compound; symmetry; system; functional; surface energy per unit area [J/m^2]
Sc2N; R-3m; (10-14)-oriented surface; r2SCAN+rVV10; 1.48
Ra5Nb2O10; Cmc21; (110)-oriented surface; DFT (r2SCAN); 0.70